Simulation summary

r²SCAN predicts that an O atom (bonded to 1 In and 2 Ga; 3.14 Å from the defect) at interstitial H (charge -1; as H on metal; nearest metals In at 1.9 Å, In at 2.0 Å, Ga at 3.0 Å, Ga at 3.2 Å and In at 3.4 Å) in non-crystalline In–Ga–Zn oxide with [In]:[Ga]:[Zn] = 2:3:1 (remark: not checked against measurements; a learned potential made the glass; the structure isn't a minimum in HSE06; usually not the lowest form at this charge; without the cell's charged background, about 0.2 eV higher per unit of positive charge; with the core hole its sign may differ) has an initial-state O 1s core-level binding energy shift relative to the O average in the defect-free film of 0.23 eV and a ΔEB(O 1s, initial state) with respect to the same site in the defect-free cell of 0.06 eV.
r²SCAN predicts that an O atom (of a hydroxyl; neighbours Ga at 1.88 Å (which has 4 O), Zn at 2.00 Å (3 O); H at 0.983 Å; 0.98 Å from the defect) at two interstitial H from a split H2 (charge 0; as one H on metal and a hydroxyl; the metals nearest to either H are Zn at 1.7 Å, Zn at 1.7 Å, Zn at 2.3 Å, Ga at 2.4 Å and Ga at 2.6 Å) in low-density non-crystalline InGaZnO4 (mass density 5.53 g/cm³) (remark: not checked against measurements; a learned potential made the glass; with the core hole its sign may differ) has an initial-state O 1s core-level binding energy shift relative to the O average in the defect-free film of 0.42 eV and a ΔEB(O 1s, initial state) with respect to the same site in the defect-free cell of 0.89 eV.
r²SCAN gives an O atom (bonded to 3 Ga; 3.28 Å from the defect) at an O vacancy (charge 0; the missing O was bonded to 3 Ga; nearest metals Ga at 1.4 Å, Ga at 1.8 Å, Ga at 2.2 Å, Ga at 2.8 Å and Ga at 3.0 Å) in non-crystalline Ga2O3 (remark: not checked against measurements; a learned potential made the glass; with the core hole its sign may differ) an initial-state O 1s core-level binding energy shift relative to the O average in the defect-free film of 0.51 eV and a ΔEB(O 1s, initial state) with respect to the same site in the defect-free cell of 0.24 eV.
r²SCAN gives an O atom (bonded to 2 In, 1 Ga and 1 Zn; to 1 In, 1 Ga and 1 Zn without the defect; 2.86 Å from the defect) at interstitial H (charge -1; as a hydroxyl; nearest metals Zn at 2.3 Å, Zn at 2.4 Å, Zn at 2.6 Å, Ga at 2.8 Å and Ga at 3.5 Å) in non-crystalline In–Ga–Zn oxide with [In]:[Ga]:[Zn] = 1:2:1 (remark: not checked against measurements; a learned potential made the glass; metals trap two of the electrons, and in HSE06 such forms are almost never as stable as charge +1; includes a lasting rearrangement of the glass; without the cell's charged background, about 0.2 eV higher per unit of positive charge; with the core hole its sign may differ) an initial-state O 1s core-level binding energy shift relative to the O average in the defect-free film of -0.28 eV and a ΔEB(O 1s, initial state) with respect to the same site in the defect-free cell of -0.04 eV.
r²SCAN predicts that an O atom (bonded to 2 In and 1 Ga; 3.26 Å from the defect) at an O vacancy with one H 3.9 Å away (charge -1; as H on metal; the missing O was bonded to 2 In and 1 Zn; the metals nearest to the vacant site are Ga at 1.1 Å, Zn at 1.8 Å, Zn at 2.0 Å, In at 3.3 Å and Zn at 3.4 Å) in non-crystalline In–Ga–Zn oxide with [In]:[Ga]:[Zn] = 3:1:1 (remark: not checked against measurements; a learned potential made the glass; it may ionize in a larger cell; metals trap two of the electrons, and in HSE06 such forms are almost never as stable as charge +1; without the cell's charged background, about 0.2 eV higher per unit of positive charge; with the core hole its sign may differ) has an initial-state O 1s core-level binding energy shift relative to the O average in the defect-free film of -0.09 eV and a ΔEB(O 1s, initial state) with respect to the same site in the defect-free cell of -0.38 eV.
r²SCAN predicts that an O atom (bonded to 2 In and 2 Ga; 2.96 Å from the defect) at an O vacancy holding one H (charge -1; as H on metal; the missing O was bonded to 2 Ga; nearest metals Ga at 1.4 Å, Ga at 1.7 Å, Ga at 2.6 Å, In at 2.9 Å and In at 3.5 Å) in amorphous In-Ga oxide (In:Ga = 1:2) (remark: not checked against measurements; a learned potential made the glass; metals trap two of the electrons, and in HSE06 such forms are almost never as stable as charge +1; without the cell's charged background, about 0.2 eV higher per unit of positive charge; with the core hole its sign may differ) has an initial-state O 1s core-level binding energy shift relative to the O average in the defect-free film of 0.31 eV and a ΔEB(O 1s, initial state) with respect to the same site in the defect-free cell of -0.33 eV.
r²SCAN gives an O atom (bonded to 3 In and 1 Ga; 2.80 Å from the defect) at an O vacancy (charge +2; the missing O was bonded to 2 In and 1 Ga; nearest metals In at 2.0 Å, In at 2.1 Å, Ga at 2.4 Å, In at 2.9 Å and Ga at 3.4 Å) in amorphous In-Ga oxide (In:Ga = 2:1) (remark: not checked against measurements; a learned potential made the glass; includes a lasting rearrangement of the glass; without the cell's charged background, about 0.2 eV higher per unit of positive charge; with the core hole its sign may differ) an initial-state O 1s core-level binding energy shift relative to the O average in the defect-free film of 0.28 eV and a ΔEB(O 1s, initial state) with respect to the same site in the defect-free cell of -0.14 eV.
r²SCAN gives an O atom (neighbours Ga at 1.81 Å (which has 4 O), Zn at 1.89 Å (4 O), Zn at 1.95 Å (4 O); 2.65 Å from the defect) at interstitial H (charge -1; as H on metal; nearest metals Zn at 1.6 Å, Zn at 1.7 Å, Ga at 2.8 Å, Ga at 3.3 Å and Zn at 3.4 Å) in amorphous Ga-Zn oxide (Ga:Zn = 1:1) (remark: not checked against measurements; a learned potential made the glass; usually not the lowest form at this charge; includes a lasting rearrangement of the glass; without the cell's charged background, about 0.2 eV higher per unit of positive charge; with the core hole its sign may differ) an initial-state O 1s core-level binding energy shift relative to the O average in the defect-free film of -0.41 eV and a ΔEB(O 1s, initial state) with respect to the same site in the defect-free cell of -1.01 eV.
r²SCAN gives an O atom (bonded to 3 Ga; 3.24 Å from the defect) at an O vacancy (charge 0; the missing O was bonded to 2 Ga and 1 Zn; nearest metals Ga at 1.6 Å, Ga at 1.6 Å, Zn at 2.3 Å, Ga at 2.9 Å and Ga at 3.2 Å) in gallium zinc oxide (amorphous, 5 Ga per 1 Zn) (remark: not checked against measurements; a learned potential made the glass; with the core hole its sign may differ) an initial-state O 1s core-level binding energy shift relative to the O average in the defect-free film of -0.21 eV and a ΔEB(O 1s, initial state) with respect to the same site in the defect-free cell of -0.23 eV.
r²SCAN gives an O atom (bonded to 3 In and 1 Zn; 3.57 Å from the defect) at an O vacancy (charge +2; the missing O was bonded to 2 In and 1 Zn; nearest metals Zn at 2.3 Å, In at 2.3 Å, In at 2.5 Å, Zn at 3.0 Å and Zn at 3.1 Å) in indium zinc oxide (amorphous, 5 In per 1 Zn) (remark: not checked against measurements; a learned potential made the glass; without the cell's charged background, about 0.2 eV higher per unit of positive charge; with the core hole its sign may differ) an initial-state O 1s core-level binding energy shift relative to the O average in the defect-free film of 0.25 eV and a ΔEB(O 1s, initial state) with respect to the same site in the defect-free cell of -0.05 eV.
r²SCAN gives an O atom (bonded to 2 In and 2 Zn; to 1 In and 2 Zn without the defect; 3.51 Å from the defect) at interstitial H (charge -1; as a hydroxyl; nearest metals Zn at 2.5 Å, Zn at 2.7 Å, In at 2.7 Å, In at 3.0 Å and In at 3.0 Å) in indium zinc oxide (amorphous, 2 In per 1 Zn) (remark: not checked against measurements; a learned potential made the glass; the structure isn't a minimum in HSE06; it may ionize in a larger cell; metals trap two of the electrons, and in HSE06 such forms are almost never as stable as charge +1; includes a lasting rearrangement of the glass; without the cell's charged background, about 0.2 eV higher per unit of positive charge; with the core hole its sign may differ) an initial-state O 1s core-level binding energy shift relative to the O average in the defect-free film of 0.04 eV and a ΔEB(O 1s, initial state) with respect to the same site in the defect-free cell of 0.30 eV.
r²SCAN predicts that an O atom (bonded to 3 Ga; 3.14 Å from the defect) at interstitial H (charge +1; as a hydroxyl; nearest metals Ga at 2.5 Å, Zn at 2.6 Å, Ga at 3.2 Å, Zn at 3.3 Å and Ga at 3.3 Å) in gallium zinc oxide (amorphous, 2 Ga per 1 Zn) (remark: not checked against measurements; a learned potential made the glass; includes a lasting rearrangement of the glass; without the cell's charged background, about 0.2 eV higher per unit of positive charge; with the core hole its sign may differ) has an initial-state O 1s core-level binding energy shift relative to the O average in the defect-free film of 0.91 eV and a ΔEB(O 1s, initial state) with respect to the same site in the defect-free cell of 0.09 eV.